Calculated properties

formula, space group, system, theory, remark, calculated VBM–CBM gap [eV], experiment
Sr10As2Se7, P2_1/c, -, HSE06 hybrid DFT, -, 1.92, -
As4S6, Fd-3m, -, HSE06 hybrid DFT, -, 2.97, "As4S6 (amorphous): optical gap 2.32 eV (300 K, liquid quenched)"
BaRhPdBi2, P2_1/m, -, r2SCAN+rVV10, -, 0.00, -
Cu6SnSi2S9, Cc, -, an optimally tuned hybrid with spin-orbit coupling, -, 1.60, -
KSc3S5, Pnma, start: r²SCAN, GW (G0W0 from r2SCAN), -, 2.66, -
CdSiP2, I-42d, -, an optimally tuned hybrid with spin-orbit coupling, -, 2.06, band gap 2.2 eV
HgSc2SnS6, I4_1/amd, -, HSE06 hybrid DFT, -, 2.04, -
CuNbMo2Se6, Pm, -, r2SCAN+rVV10, -, 0.59, -
Ba5Al12SnO24, P3, -, HSE06 hybrid DFT, -, 5.31, -
MgGa2GeP4, Pmn2_1, start: r²SCAN, GW (G0W0 from r2SCAN), -, 2.25, -
Li2BiTaO6, R-3, -, HSE06 hybrid DFT, -, 3.37, -
Cu2MgO4, I41/a, -, HSE06 hybrid DFT, -, 2.12, -
Bi2Mo3O12, P-4, -, HSE06 hybrid DFT, -, 3.74, Bi2Mo3O12 (P21/c): band gap 2.88 eV
MnFe4Co6Si, Immm, -, r2SCAN meta-GGA, -, 0.00, -
Zr3O3N2, P-1, -, r2SCAN meta-GGA, -, 3.12, -
ScSiTeSe2, P-1, -, an optimally tuned hybrid with spin-orbit coupling, -, 1.84, -
ordered TaGa2.5Al0.5, P2_1, -, r2SCAN+rVV10, -, 0.00, -
Sr6SnO8, Fm-3m, -, HSE06 hybrid DFT, -, 3.97, -
TlSrGe4N7, P31c, no spin, r2SCAN meta-GGA, -, 1.58, -
HgZnSbI, Pmma, -, HSE06+D3, -, 1.90, -
Ca2Mo3O8, R3m, -, HSE06 hybrid DFT, -, 2.18, -
K2MgSnSe2S2, P-42_1m, -, DFT (PBEsol), -, 2.06, -
Sm3AlO6, P2_1/c, -, HSE06 hybrid DFT, 4f levels left out, 5.93, -
CsDyTe4, P4/nbm, -, HSE06 hybrid DFT, 4f levels left out, 0.68, -
IrTaF9, P-1, -, r2SCAN+D4, -, 0.32, -
GdHS, P-6m2, -, HSE06 hybrid DFT, -, 2.50, -
Al12O17, Cmcm, -, HSE06 hybrid DFT, -, 3.14, -
Zn20Al19Sb3As20S18, Cm, -, r2SCANh, -, 1.41, -
LiMg6V6O13, R-3, -, r2SCAN meta-GGA, -, 0.20, -
CaTiSiO5, C2/c, -, HSE06 hybrid DFT, -, 4.69, -
LuAl23B48, P-62m, -, r2SCAN meta-GGA, -, 0.00, -
ZnSnF6, R-3, -, evGW0, -, 9.06, -